a single Au adatom at an A step (with a square microfacet) of Pd(111) | transition-state theory on PBEsol (remark: the same calculation in r2SCAN+rVV10 missed its lab check on barriers) | hopping rate per path along the step edge, at its foot, at 25 °C: 84000 s⁻¹ | hopping rate per path along the step edge, at its foot, at 100 °C: 2.6e+06 s⁻¹ | hopping rate per path along the step edge, at its foot, at 250 °C: 1.3e+08 s⁻¹ | hopping rate per path along the step edge, at its foot, at 400 °C: 1.2e+09 s⁻¹
one F atom on free-standing graphene with a four-atom hole (one C and its three neighbours) whose 6 rim atoms each carry one H, at the transition state for permeation | RPBE-D3(0) on r2SCAN+rVV10 geometries | net spin magnetisation: 1 Bohr magnetons
N on O's site near the interface of amorphous HfO2 on amorphous InGaZn4O7, 2.9 Å into the amorphous InGaZn4O7 from interface 2, at a site bonded to 1 Ga + 3 Zn | HSE (remark: one site in one model) | integrated spin density in charge state 0: 1 Bohr magnetons | shortest bond distance from the N atom, to a neighbouring Zn, charge state 0: 1.918 Å | IAO partial charge on N (charge state 0): -1.11 e | largest Hirshfeld-projected spin on any one atom, an N atom, charge state 0: 0.71 Bohr magnetons
hydroxylated hexagonal La2O3(0001) with a surface OH concentration of 10.0 × 10¹⁴ cm⁻², surface O atom (bonded to 4 La; 3.4 Å below the adsorbate-free surface's top heavy atom) beside reacted SiCl4 (split into Cl3Si (on O) and Cl (on La)), at a coverage of 0.83/nm² | PBEsol ΔSCF on r2SCAN+rVV10 geometries (remark: its lab check passed, but had no case like this; one of several forms of this termination; the surface is metastable, as it has a lower form; other products may be lower; a little less sure, as it converged slowly) | O 1s binding energy (referenced to the vacuum level of the adsorbate-free surface, calibrated to one measured line): 531.86 eV